Computed values

aqueous HF etching step breaking the Si-O bond of Si(C2H5)(CH3)2-OSiH3 (silylated oxide or low-k film cluster model), with 3 extra water molecules treated explicitly, 1 mol L⁻¹ etchant, direct pathway involving no adduct | PBE0-D3(BJ)/SMD//B3LYP-D4 (remark: this method missed its lab check; the change with temperature is unreliable) | log10 of the pseudo-first-order Eyring rate constant per bond in s⁻¹ at 80 °C and 1 mol/L etchant: -5.0
sapphire (aluminum(III) oxide), hydrogen in an interstitial position adjacent to substitutional hafnium on the aluminum site (H_i–Hf_Al), charge -2, atom: Al with 3 O at 1.79 to 1.84 Å, 2.1 Å from the defect | r2SCAN ΔSCF (remark: such values missed their lab check, which had only other elements) | Al 2p XPS chemical shift relative to the defect-free host: -2.64 eV | initial-state contribution to the Al 2p core-level shift relative to the perfect crystal: -2.04 eV | screening contribution to the Al 2p binding-energy shift with respect to the pristine crystal: -0.60 eV